Simulation summary

We ran r2SCAN+rVV10 on atomic F adsorbed on Si(100)-(2×1), with one Cl on each dimer atom (coverage 0.85 per nm²) (remark: a bond of the surface opens) and found that its shortest bond length between an F atom of the adsorbate and an Si atom of the surface is 1.61 angstrom.

We ran rev-vdW-DF2 on MoF6 adsorbed on Si-terminated hexagonal MoSi2(10-11) (remark: the surface itself rearranges) and found that its closest F(ads)–Si(surf) contact is 1.72 angstrom, its closest F(ads)–Mo(surf) contact is 2.25 angstrom and its longest intra-adsorbate Mo-F bond length is 2.23 angstrom.